First-principles data

The band of the antisymmetric deformation of CH3 bonded to N (mixed with the umbrella of CH3 bonded to N; 4 modes per cell) at the reacting site after the step SiMe3(NMe2) → SiMe3* + NMe2* on bare hexagonal-structure La2O3(0001) slab (cell area 1.2 nm²) was studied in DFT (PBEsol) (remark: such values missed their lab check in r2SCAN+rVV10; the product may have lower forms), where its intensity-weighted harmonic frequency ΣI_iω_i/ΣI_i equals 1419 1/cm. Within PBEsol on rescaled r2SCAN geometries (VASP), interstitial N atom at a coherent twin interface on the (111) plane of silver (space group Fm-3m, no. 225) (with respect to its lowest-energy site in the bulk) (remark: not checked against measurements) is found to have an E_site at d = 1.1 Å from the fault center (next to 6 Ag) of -0.118 eV. An O atom (bonded to 2 In and 1 Zn; to 3 In and 1 Zn without the defect; 3.00 Å from the defect) at an O vacancy with one H 2.8 Å away (charge -1; as H on metal; the missing O was bonded to 3 In; the metals nearest to the vacant site are In at 1.9 Å, In at 2.0 Å, In at 2.5 Å, In at 3.1 Å and In at 3.2 Å) in In-Ga-Zn oxide (amorphous, 4:2:3 metal atomic ratio) was studied in r2SCAN meta-GGA (remark: such values missed their lab check; a learned potential made the glass; metals trap two of the electrons, and in HSE06 such forms are almost never as stable as charge +1; the sign means little, as η is near 1), where its ¹⁷O NMR quadrupolar coupling parameter C_Q equals 3.04 MHz and its electric-field-gradient (EFG) asymmetry η equals 0.98. an excess hydrogen atom in a-Ti42C17N41 (averaged over supercells, no ZPE correction) was studied in RPBE on rescaled r2SCAN geometries (remark: not checked against measurements; for H in metallic glasses such barriers are mostly above the measured ones; a learned potential made the glass), where its overall activation barrier per atom for permeation from H2 in the gas phase equals 1.16 eV and its activation energy for diffusion equals 1.49 eV. Within rev-vdW-DF2 + harmonic transition-state theory, F out-diffusion at Sc-terminated ScSi(010) (axes c < a < b, 1.7 F atoms/nm², from its most stable site 2.15 to 4.3 Å deep to that up to 2.15 Å deep) (remark: not checked against measurements) is found to have a log10 of the rate coefficient in 1/s at 200 °C of -5.5, a log10 of the rate coefficient in 1/s at 300 °C of -2.3 and a log10 of the rate coefficient in 1/s at 400 °C of 0.0. Within rev-vdW-DF2//r2SCAN+rVV10, the etch step (*N)2(*NH)Si(NH2) + HF(g) + HF(g) → (*N)2(*NH)SiF + HF(g) + NH3(g) (HF replacing NH2, with a second HF as the proton's relay) on β-Si3N4(0001) with 6.0 NH2 and 6.0 NH per nm² (1.50 nm² cell) (remark: r2SCAN+rVV10 missed its lab check on barriers; a higher saddle may lie on the way; the saddle covers only a later part of the step) is found to have an activation energy from the adsorbed state of 1.17 eV. The etch step *InF + *O + HF(g) + HF(g) → *InF-F + *O-H + HF(g) (HF splitting its H-F bond over InF and O, with a second HF as the proton's relay) on fluorinated (111) surface of bixbyite In2O3 bearing 3.4 bridging fluorine atoms per square nanometer (at a site with one In that starts bonded to O at 2.15, O at 2.16, O at 2.20, O at 2.25, O at 2.27 and F at 2.28 Å, 1.78 nm² cell) was studied in r2SCAN+rVV10, where its ΔZPE of reaction (isolated reactants to isolated products) equals 0.11 eV. the reaction AlH(CH3)2Cl* → AlH(CH3)Cl* + CH3* on Al/Ru-terminated RuAl(110) was studied in optB88-vdW//rev-vdW-DF2 (remark: the same calculation in rev-vdW-DF2 missed its lab check; only an estimate, as no saddle converged; further bonds break past the saddle), where its E_TS − E_IS, with the adsorbed reactant as initial state equals 0.07 eV. Within r2SCAN meta-GGA, the recoil ejection of Ni from the surface of bare NiSi(010), in the setting Pnma, whose b is the shortest axis (kick along the outward normal to the Ni atom, which has 3 Ni-Ni and 4 Ni-Si bonds to the surface and lies 0.03 Å below the highest atom, 1.13 nm² cell at 0 K) is found to have a mean Ni-Ni bond length between it and the surface before the kick of 2.72 Å, a mean d_Ni-Si to the surface prior to the kick of 2.25 Å, a net atomic charge from Bader analysis of the Ni atom about to be kicked of -0.57 e, a pre-recoil average Bader net charge of the nickel atoms bonded to it of -0.35 e and a pre-recoil average Bader net charge of the silicon atoms bonded to it of 0.49 e. polar orthorhombic (Pca21) HfO2 with Al on 12.5% of the cation sites and W on 6.25% of the cation sites (stress-free, one quasi-random Hf26Al4W2O64 cell, uniform polarization reversal with the polar and spacer layers swapping roles) was studied in r2SCAN+rVV10 (remark: not checked against measurements), where its polarization reversal barrier equals 12.7 meV per formula unit, its energy difference between the reversed and initial states at fixed dopant positions equals -24.9 meV per formula unit and its half of the polarisation reversal 2P_s along the c-axis equals 34.7 μC/cm2. Within G0W0@ωB97X-D3(BJ)//ωB97X-D3(BJ), gaseous GeH3(tBu) (name: (tert-butyl)germane) is found to have a binding energy of occupied level 1 counted down from the HOMO, degenerate levels counted once of 10.0 eV, a binding energy of occupied level 2 counted down from the HOMO, degenerate levels counted once of 11.8 eV, a binding energy of occupied level 3 counted down from the HOMO, degenerate levels counted once of 12.1 eV, a binding energy of occupied level 4 counted down from the HOMO, degenerate levels counted once of 13.3 eV, a binding energy of occupied level 5 counted down from the HOMO, degenerate levels counted once of 13.9 eV and a binding energy of occupied level 6 counted down from the HOMO, degenerate levels counted once of 15.2 eV. Within optB86b-vdW on r2SCAN geometries, palladium impurity atoms dissolved in molybdenum disilicide (space group I4/mmm, no. 139) (chemical potentials bounded by the elemental phases or spontaneous vacancy formation, competing compounds not considered) (remark: the same calculation in r2SCAN missed its lab check; may not be converged with the cell's size; this route is in doubt) is found to have an equilibrium activation energy for diffusion by the Mo vacancy mechanism, relative to its most stable site (Mo-rich limit) of 9.96 eV, an activation energy for Si-vacancy-mediated diffusion at equilibrium under Mo-rich conditions, referenced to the most stable site of 2.36 eV, an activation energy for Mo-vacancy-mediated diffusion at equilibrium under Si-rich conditions, referenced to the most stable site of 7.87 eV and an equilibrium activation energy for diffusion by the Si vacancy mechanism, relative to its most stable site (Si-rich limit) of 4.39 eV. Within PBE0-D3(BJ)//ωB97X-D3(BJ), the gas-phase protolysis BH(CH3)2 + H2 → BH2CH3 + CH4 (remark: the same calculation in ωB97M-V missed its lab check on activation energies) is found to have an activation enthalpy ΔH‡ at 298 K for the singlet pathway from isolated reactants of 78.6 kJ/mol. Within r2SCAN meta-GGA, the Si(Hf)-Si(Hf) complex in HZO (space group Pc, no. 7) (polar orthorhombic phase, Hf and Zr in alternate (001) planes, charge 0, C1 symmetry, further mode above the host's phonon bands: the only one, largest on an O with 1 Hf, 2 Zr and 2 O as neighbours) is found to have a ν_harm of 817 1/cm. The V(O)-C(O) complex in α-quartz silica (space group P3_221, no. 154) (total magnetic moment 0 μB for q = +2 and 1 μB for q = +1) was studied in HISS (remark: an unsure charge correction; such barriers missed their lab check, and real ones can be far lower), where its ΔE_b for hole capture, q = +1 (classical, from potential energy curves along the configuration coordinate) equals 0.05 eV and its Marcus activation energy for hole capture by the defect in charge state +1 equals 0.02 eV. the first transition state in aqueous cleavage of the Si-O bond of Si(CH3)(OH)2-OSiH3 (cluster model of a low-k organosilicate) by OH⁻ (2 further explicit waters, etchant at 1 mol/L, associative path; at this point: Si-O forms) was studied in B3LYP-D4/C-PCM, where its Si–O distance to the leaving group equals 1.705 Å, its imaginary frequency magnitude equals 162 1/cm, its Si-O distance (forming bond) equals 2.355 Å and its angle of the bond being formed to the leaving-group bond equals 178 deg.